Computed values

With the study of a defect (r²SCAN, against HSE06's band edges, with one trapped carrier's self-interaction removed), we obtain for a Zn<sub>Ge</sub> center in Bi2 Ge3 O9 in P6<sub>3</sub>/m, hexagonal a defect formation energy at mid-gap under the most favorable growth conditions of 1.49 eV and a defect formation energy E<sub>f</sub> (most stable site, E<sub>F</sub> at mid-gap, growth conditions favoring the defect) of 1.49 eV.
Calculations on a Cu<sub>i</sub> center in langasite-type STGS with the study of a defect (r²SCAN, against HSE06's band edges) yield a defect formation energy at mid-gap under the most favorable growth conditions of 2.00 eV and a mid-gap formation enthalpy ΔH<sub>f</sub> of the Cu interstitial (Δμ_Cu = 0 relative to the element) of 2.00 eV.
With the study of a defect (r²SCAN, against HSE06's band edges), we obtain for a Fe<sub>i</sub> center in tetragonal strontium hafnate in I4/mcm, tetragonal a defect formation energy at mid-gap under the most favorable growth conditions of 3.26 eV and a ΔE<sub>f</sub> of the interstitial (E<sub>F</sub> at mid-gap, μ of the pure element) of 3.26 eV.
Calculations on a Fe<sub>Cu</sub> center in Cu2 Ge1 Hg1 S3 Te1 in Cm, monoclinic with the study of a defect (r²SCAN, against HSE06's band edges) yield a defect formation energy at mid-gap under the most favorable growth conditions of 0.37 eV.
With the study of a defect (r²SCAN+rVV10, against HSE06's band edges), we obtain for a Mn<sub>Ti</sub> center in titanium nitride fluoride (TiNF) in Pmmn, orthorhombic a defect formation energy at mid-gap under the most favorable growth conditions of 1.38 eV.
With the study of a defect (r²SCAN, against HSE06's band edges), we obtain for a Fe<sub>i</sub> center in orthorhombic perovskite YGaO<sub>3</sub> a defect formation energy at mid-gap under the most favorable growth conditions of 3.74 eV and a ΔE<sub>f</sub> of the interstitial (E<sub>F</sub> at mid-gap, μ of the pure element) of 3.74 eV.
Calculations on a Ni<sub>i</sub> center in Ag1 As1 S1 in Pnma, orthorhombic with the study of a defect (r²SCAN, against HSE06's band edges) yield a defect formation energy at mid-gap under the most favorable growth conditions of 1.46 eV and a ΔE<sub>f</sub> of the interstitial (E<sub>F</sub> at mid-gap, μ of the pure element) of 0.62 eV.
With the study of a defect (r²SCAN+rVV10, against HSE06's band edges), we obtain for a F<sub>i</sub> center in Cd2 Hg1 Te3 in Cc, monoclinic a defect formation energy at mid-gap under the most favorable growth conditions of 0.81 eV and a ΔE<sub>f</sub> of the interstitial (E<sub>F</sub> at mid-gap, μ of the pure element) of -2.47 eV.
Calculations on a Sc<sub>Ti</sub> center in O6 Sn1 Ti2 in P-31m, trigonal with the study of a defect (r²SCAN, against HSE06's band edges, with one trapped carrier's self-interaction removed) yield a defect formation energy at mid-gap under the most favorable growth conditions of 1.12 eV.
With the study of a defect (r²SCAN, against HSE06's band edges), we obtain for a vanadium-on-germanium substitution in Ge1 O5 Sc2 in C2/c, monoclinic a defect formation energy at mid-gap under the most favorable growth conditions of -0.08 eV.
With the study of a defect (r²SCAN, against HSE06's band edges), we obtain for a H<sub>i</sub> center in Ge1 Si1 Sn2 in I-42d, tetragonal a defect formation energy at mid-gap under the most favorable growth conditions of 1.85 eV.
With the study of a defect (r²SCAN, against HSE06's band edges), we obtain for a S<sub>i</sub> center in S1 Sc2 Se2 in C2/m, monoclinic a defect formation energy at mid-gap under the most favorable growth conditions of 1.78 eV and a ΔE<sub>f</sub> of the interstitial (E<sub>F</sub> at mid-gap, μ of the pure element) of 1.41 eV.